Calculated properties

According to vdW-DF3-opt1, SnCuPd$_2$ (P4/mmm) has a density of states within about 0.2 eV of the Fermi energy of 0.401 states/eV per atom and an avg. Fermi velocity v$_F$ of 6.809 10⁵ m/s.
At the DFT (PBEsol) level, CuAuSb$_2$O$_2$Se$_2$ (P-4m2) shows an atomic volume of 16.8 Å³ per atom.
According to DFT (PBEsol), Al$_2$TiLaO$_6$ (P-3m1) (fixed LaLuAl$_2$O$_6$ cell) has a total magnetic moment per atom of 0.10 μ_B/atom.
According to HSE06 hybrid DFT, HfCa$_6$S$_8$ (Fm-3m) (+3% axial strain along [111] at fixed cross-section) has a calculated energy gap of 3.30 eV.
At the BLYP level, NiPtFeMn (Pmmm) (at p = 1.5 GPa) shows a density of states within about 0.4 eV of the Fermi energy of 0.866 states/eV per atom and a largest single-site spin moment (m$_{max}$) of 3.190 μ_B.
According to r2SCAN meta-GGA, Al$_4$Co$_4$NbTaTi$_2$ (Cm) (+3% isotropic strain within the (001) plane) has a calculated energy gap of 0.00 eV.
At the rVV10 level, C$_4$H$_4$O$_2$ (P-1) (at p = 2 GPa) shows a frequency of the lowest Γ-point optical mode (negative values denote imaginary frequencies) of 87.98 1/cm.
At the HSEsol level, C$_5$H$_{12}$N$_2$S (P2$_1$/c) (at p = 0.5 GPa) shows a calculated energy gap of 5.03 eV.